Computed values

formula & system & functional & remark & result \\
\hline
SiO2 on (001) silicon & Si dangling bond (backed by three Si, a model of the Pb1 centre) with added O near the interface, distance from interface 2 into the Si: 0.7 Å & r²SCAN & one site in one model; the site was built around H, so may be tight; a lower structure may be missing; the passivant also bonds to other atoms; the defect moves or rebonds away from this site; a nearby site is lower; not checked against measurements & dissociation energy for release of a free O atom, defect charge q = 0 in both initial and final states 4.99 eV; binding energy referenced to a single O atom in vacuum (p-type limit with EF at the Si VBM, positive for exothermic binding) 4.99 eV \\
O added to a threefold-coordinated Si atom (bonded to three C) near the interface of SiO2 with the polar surfaces of 4H-SiC & Si-face (0001) 4H-SiC under study at interface 1 with SiO2, defect depth 0.8 Å in the 4H-SiC & HISS & one site in one model; the site was built around H, so may be tight; a lower structure may be missing; the passivant also bonds to other atoms; the defect moves or rebonds away from this site; not checked against measurements & dissociation energy for release of a free O atom, defect charge q = +1 in both initial and final states 3.40 eV; binding energy relative to an isolated O atom (positive if bound) with the Fermi level at the 4H-SiC valence band maximum 3.40 eV \\